Computed values

monoclinic Ag3NiCl8 (C2/m, No. 12)
functional: r2SCAN+U+rVV10
layer thickness between outermost nuclei: 3.02 Å
layer spacing in the crystal: 5.68 Å
shortest contact between layers: 3.43 Å